Computed values

compound	space group	theory	remark	ΔH_mix relative to Cs4Cu3Ag (Pmm2) and K4Cu3Ag (Pmm2) [meV/atom]
orthorhombic Cs3KCu3Ag	Pmm2, no. 25	HSEsol+SOC	doubtful: it relaxed to a cell whose proportions differ from the given one's by over 8%	9.684